formula  theory  remark  log10(k∞/s⁻¹) at 200 °C  log10(k∞/s⁻¹) at 300 °C  log10(k∞/s⁻¹) at 400 °C
gas-phase reaction SbH2(SMe) → SbH + MeSH  transition-state theory on ωB97M-V//PBE0-D3(BJ)  not checked against measurements; the products need a change of spin  -4.3  -1.2  1.0
gas-phase reaction ZnH(NH2) → Zn + NH3  transition-state theory on ωB97M-V//PBE0-D3(BJ)  not checked against measurements; spin-contaminated  -17.9  -12.4  -8.6
gas-phase reaction CrO2(NMe2)2 → CrO2H(NMe2) + MeN=CH2  transition-state theory on ωB97M-V//PBE0-D3(BJ)  not checked against measurements  -11.2  -6.9  -3.9
the gas-phase reaction SiMe3(O2CH) → SiHMe3 + CO2  transition-state theory on CCSD(T)//PBE0-D3(BJ)  not checked against measurements  -13.9  -9.2  -5.9
gas-phase reaction Zr(NMe2)3(OtBu) → Zr(NMe2)3(OH) + Me2C=CH2  transition-state theory on r2SCAN-D4//PBE0-D3(BJ)  not checked against measurements  -12.4  -7.8  -4.6
gas-phase reaction Y(OtBu)3 → Y(OH)(OtBu)2 + Me2C=CH2  transition-state theory on r2SCAN-D4//PBE0-D3(BJ)  not checked against measurements  -15.2  -10.2  -6.7
gas-phase reaction Ti(OMe)3(OtBu) → Ti(OH)(OMe)3 + Me2C=CH2  transition-state theory on ωB97M-V//PBE0-D3(BJ)  not checked against measurements  -11.4  -7.0  -3.9
the gas-phase reaction SiH3(OPh) → SiH2 + phenol  transition-state theory on PBE0-D3(BJ)  not checked against measurements  -21.1  -15.0  -10.7